Calculated properties

At the PBEsol on HSE06 geometries level, Nb on C's site in C (Fd-3m) (charge -1, spin 1, about Td symmetry, nucleus: Nb with 12 C at 1.90 to 2.59 Å, part of the defect and with the most spin) (remark: transition-metal guests' couplings missed their lab check; much of the isotropic part may be the PAW potential's error; the PAW potential put a test molecule's isotropic part far off; the orbital term is left out, and may be large) shows an isotropic part of the ⁹³Nb hyperfine tensor of -38.2 MHz.

At the PBEsol on HSE06 geometries level, F on O's site next to Nb on Hf's site in monoclinic HfO2 (P21/c) (charge +1, spin 1/2, on the O site with 3 Hf at a mean 2.08 Å, about C1 symmetry, nucleus: Nb with 6 O at 1.99 to 2.21 Å and 1 F at 2.22 Å, part of the defect and with the most spin) (remark: transition-metal guests' couplings missed their lab check; much of the isotropic part may be the PAW potential's error; the PAW potential put a test molecule's isotropic part far off; the orbital term is left out, and may be large) shows an isotropic part of the ⁹³Nb hyperfine tensor of -162 MHz.

At the HSE06 level, the niobium–zinc complex (Nb_Sn–Zn_Sn) in cassiterite (tin dioxide) (charge 0, spin 1/2, about Cs symmetry, nucleus: Nb with 6 O at 1.84 to 2.10 Å, part of the defect, 4.91 Å from the atom with the most spin) (remark: transition-metal guests' couplings missed their lab check) shows an isotropic part of the ⁹³Nb hyperfine tensor of -0.01 MHz and an anisotropic hyperfine constant b of ⁹³Nb (A∥ = a + 2b) of 0.15 MHz.